## amorphous Si3N4 slab terminated by NH2 (4.3 nm⁻²) and NH (4.3 nm⁻²), surface Si atom (bonded to 3 N, and to O of the adsorbate; 2.2 Å below the adsorbate-free surface's top heavy atom) beside reacted butanal (inserted into a surface Si-N bond), at a coverage of 0.86/nm²
PBEsol ΔSCF on r2SCAN+rVV10 geometries results
remark: its lab check passed, but had no case like this; one small patch, and a learned potential made the glass; the surface is metastable, as it has a lower form; other products may be lower
core-level Si 2p3/2 binding energy (from the vacuum level of the adsorbate-free surface, calibrated to one measured line): 105.10 eV
core-level Si 2p3/2 binding-energy shift (relative to the substrate's own line): -0.01 eV

## a-SiO2 (4.1 Si-CH3/nm²), surface Si atom (bonded to 3 O, and to C of the adsorbate; 1.2 Å below the adsorbate-free surface's top heavy atom) beside reacted InMe3 (split into C2H6In (on O) and CH3 (on Si)), at a coverage of 0.69/nm²
r2SCAN ΔSCF on r2SCAN+rVV10 geometries results
remark: its lab check passed, but had no case like this; one small patch, and a learned potential made the glass; other products may be lower
core-level Si 2p3/2 binding energy (from the vacuum level of the adsorbate-free surface, calibrated to one measured line): 107.38 eV
core-level Si 2p3/2 binding-energy shift (relative to the substrate's own line): -0.71 eV
initial-state part of the Si 2p3/2 shift (relative to the substrate's own line): -0.73 eV
final-state (screening) part of the Si 2p3/2 shift (relative to the substrate's own line): 0.02 eV

## p(2×2) asymmetric-dimer reconstruction of clean Si(100), surface Si atom (bonded to 3 Si, and to F of the adsorbate; 0.3 Å below the adsorbate-free surface's top heavy atom; one of 2 alike) beside reacted F2 (split into 2 × F (on Si)), at a coverage of 0.85/nm²
r2SCAN ΔSCF on r2SCAN+rVV10 geometries results
remark: other products may be lower
core-level Si 2p3/2 binding energy (from the vacuum level of the adsorbate-free surface, calibrated to one measured line): 105.25 eV
core-level Si 2p3/2 binding-energy shift (relative to the substrate's own line): 1.01 eV
initial-state part of the Si 2p3/2 shift (relative to the substrate's own line): 0.58 eV
final-state (screening) part of the Si 2p3/2 shift (relative to the substrate's own line): 0.43 eV

## clean (0001) surface of ruthenium, Si atom (bonded to 2 N and 2 C) of intact adsorbed SiMe2(NMe2)2, at a coverage of 0.99/nm²
r2SCAN ΔSCF on r2SCAN+rVV10 geometries results
remark: its lab check passed, but had no case like this; the hole is probably overscreened in this small cell
core-level Si 2p3/2 binding energy (from the Fermi level, calibrated to one measured line): 101.96 eV

## pristine NiSi(010) in the Pnma setting with b as the smallest lattice parameter, surface Si atom (bonded to 4 Ni and Si, and to C of the adsorbate; 0.2 Å above the adsorbate-free surface's top heavy atom) beside reacted ZnMe2 (split into CH3Zn (on Ni and Si) and CH3 (on Si)), at a coverage of 0.89/nm²
PBEsol ΔSCF on r2SCAN+rVV10 geometries results
remark: its lab check passed, but had no case like this; the thin slab distorts; the surface is metastable, as it has a lower form; other products may be lower
core-level Si 2p3/2 binding energy (from the Fermi level, calibrated to one measured line): 99.56 eV
core-level Si 2p3/2 binding-energy shift (relative to the substrate's own line): -0.20 eV

## clean MgO(100), Si atom (bonded to 2 H and 2 Cl, and to O of the surface) of intact adsorbed SiH2Cl2, at a coverage of 0.71/nm²
PBEsol ΔSCF on r2SCAN+rVV10 geometries results
remark: its lab check passed, but had no case like this; a bond of the surface opens
core-level Si 2p3/2 binding energy (from the vacuum level of the adsorbate-free surface, calibrated to one measured line): 106.18 eV

## clean (110) surface of molybdenum, Si atom (in C5H15N2Si; bonded to 2 N and C, and to 2 Mo of the surface) of reacted SiMe2(NMe2)2 (split into C5H15N2Si (on Mo) and CH3 (on Mo)), at a coverage of 0.89/nm²
RPBE ΔSCF on r2SCAN+rVV10 geometries results
remark: its lab check passed, but had no case like this; other products may be lower
core-level Si 2p3/2 binding energy (from the Fermi level, calibrated to one measured line): 100.32 eV

## AlN(0001), with NH2 on three in four of the top Al atoms and NH3 on the rest, Si atom (in Cl5Si2; bonded to 3 Cl and Si) of reacted Si2Cl6 (split into Cl5H2NSi2 (with NH2 from the slab, with no bond to the surface) and Cl (on Al)), coverage 1.00 per nm²
HSE06 ΔSCF on r2SCAN+rVV10 geometries results
remark: its lab check passed, but had no case like this; the slab has an unscreened polarization field; the slab's own field lowers the top's lines by roughly 0.55 eV against the substrate's; other products may be lower
core-level Si 2p3/2 binding energy (from the vacuum level of the adsorbate-free surface, calibrated to one measured line): 107.45 eV

## HfO2(-111) (monoclinic, clean surface), Si atom (in C3H10NSi; bonded to N and 3 C) of reacted SiMe3(NHSiMe3) (split into C3H9Si (on O) and C3H10NSi (on Hf)), at a coverage of 0.76/nm²
r2SCAN ΔSCF on r2SCAN+rVV10 geometries results
remark: its lab check passed, but had no case like this; other products may be lower
core-level Si 2p3/2 binding energy (from the vacuum level of the adsorbate-free surface, calibrated to one measured line): 105.14 eV

## adsorbate-free (111) surface of CoSi2 with Si/Co/Si as its top three atomic layers, surface Si atom (bonded to 3 Co and Si, and to Mo of the adsorbate; 0.1 Å above the adsorbate-free surface's top heavy atom) beside intact adsorbed Mo(CO)6, at a coverage of 0.91/nm²
r2SCAN ΔSCF on r2SCAN+rVV10 geometries results
remark: its lab check passed, but had no case like this; at best metastable, as a reacted form is lower
core-level Si 2p3/2 binding energy (from the Fermi level, calibrated to one measured line): 99.02 eV
core-level Si 2p3/2 binding-energy shift (relative to the substrate's own line): -0.37 eV
initial-state part of the Si 2p3/2 shift (relative to the substrate's own line): -0.13 eV
final-state (screening) part of the Si 2p3/2 shift (relative to the substrate's own line): -0.24 eV

## clean RuAl(110), Si atom (in C4H11NSi; bonded to H and N, and to 2 Ru and Al of the surface) of reacted SiH3(NEt2) (split into C4H11NSi (on Al and Ru) and 2 × H (on Ru)), at a coverage of 1.00/nm²
r2SCAN ΔSCF on r2SCAN+rVV10 geometries results
remark: its lab check passed, but had no case like this; other products may be lower
core-level Si 2p3/2 binding energy (from the Fermi level, calibrated to one measured line): 99.27 eV

## clean (110) surface of tungsten, Si atom (bonded to O and 3 C) of intact adsorbed SiMe3(OMe), at a coverage of 0.88/nm²
PBEsol ΔSCF on r2SCAN+rVV10 geometries results
remark: its lab check passed, but had no case like this; the hole is probably overscreened in this small cell
core-level Si 2p3/2 binding energy (from the Fermi level, calibrated to one measured line): 101.54 eV

## gaseous silicon tetrachloride (SiCl4), Si atom (bonded to 4 Cl), isolated, in vacuum
r2SCAN ΔSCF on r2SCAN+rVV10 geometries results
core-level Si 2p3/2 binding energy (from the vacuum level, calibrated to one measured line): 110.20 eV
core-level Si 2p3/2 binding-energy shift (relative to Si bonded to 4 H in gaseous SiH4): 3.10 eV
initial-state part of the Si 2p3/2 shift (relative to Si bonded to 4 H in gaseous SiH4): 3.77 eV
final-state (screening) part of the Si 2p3/2 shift (relative to Si bonded to 4 H in gaseous SiH4): -0.67 eV

## bare α-Al2O3 (0001) substrate, Si atom (in C4H12NSi; bonded to 2 C and N, and to O of the surface) of the adsorbed product of the step SiMe2(NMe2)2 → SiMe2(NMe2)* + NMe2*, at a coverage of 0.73/nm²
HSE06 ΔSCF on r2SCAN+rVV10 geometries results
remark: its lab check passed, but had no case like this; the product may have lower forms
core-level Si 2p3/2 binding energy (from the vacuum level of the adsorbate-free surface, calibrated to one measured line): 106.68 eV

## clean (111) surface of rhodium, Si atom (bonded to 3 C and Cl) of intact adsorbed SiMe3Cl, at a coverage of 1.01/nm²
PBEsol ΔSCF on r2SCAN+rVV10 geometries results
remark: its lab check passed, but had no case like this; at best metastable, as a reacted form is lower
core-level Si 2p3/2 binding energy (from the Fermi level, calibrated to one measured line): 101.01 eV

## bare C54-TiSi2(001), surface Si atom (bonded to 4 Ti, and to Ge of the adsorbate; 0.1 Å above the adsorbate-free surface's top heavy atom) beside reacted GeH4 (split into GeH3 (on Si and Ti) and H (on Si and Ti)), coverage 0.64 per nm²
RPBE ΔSCF on r2SCAN+rVV10 geometries results
remark: its lab check passed, but had no case like this; the thin slab distorts; the surface is metastable, as it has a lower form; other products may be lower
core-level Si 2p3/2 binding energy (from the Fermi level, calibrated to one measured line): 99.39 eV
core-level Si 2p3/2 binding-energy shift (relative to the substrate's own line): 0.31 eV

## clean NiAl(110), Si atom (bonded to F and 3 C) of intact adsorbed SiMe3F, at a coverage of 1.08/nm²
r2SCAN ΔSCF on r2SCAN+rVV10 geometries results
remark: its lab check passed, but had no case like this; the hole is probably overscreened in this small cell
core-level Si 2p3/2 binding energy (from the Fermi level, calibrated to one measured line): 102.21 eV